1. Sb4S2Se3Te (No. 6): rev-vdW-DF2 (remark: doubtful: the gap is so narrow that the bands may be inverted) mean electron mass 0.19 electron masses
2. AgGaSTe (No. 46), at a pressure of 4.5 GPa: r2SCAN mean electron mass 0.28 electron masses